[HSE] Ga dangling bond (backed by three N) with added SH near the interface of Al2O3 on Al0.25Ga0.75N(0001), at a depth of 0.8 Å in Al0.25Ga0.75N, measured from interface 1 between its Ga face (0001) and Al2O3 (remark: one site in one model; the site was built around H, so may be tight; a lower structure may be missing; its depth differs with its charge; not checked against measurements): binding energy of SH at the defect relative to a free SH radical (positive if bound), same charge 0 before and after = 1.66 eV, passivation energy relative to a free SH radical (positive for binding), mid-gap Fermi level in Al0.25Ga0.75N = 0.53 eV, binding energy relative to the gas-phase SH radical (positive when bound), Fermi energy at the CBM of Al0.25Ga0.75N = 1.37 eV